r²SCAN gives Sn at the coincidence interface of Al(111) with Al2-terminated α-Al2O3(0001) (most stable site, one solute atom per 0.83 nm², matched at 3:1 surface cells, rotated by 30°, Al2O3 strained by 2.8% and 2.8%) (remark: an idealized interface, with no sites tried inside the Al2O3; the interface's composition is only metastable) a shortest Sn-Al distance from the solute of 2.72 Å, a shortest Sn-O distance from the solute of 3.61 Å and a Voronoi volume of the Sn solute of 18.3 Å³.